compound  space group  system  theory  remark  surface energy [J/m²]
W3Re  R-3m  (0001) surface, 3.6 Å film  r2SCAN  doubtful: it includes the strain energy of another functional's geometry  3.51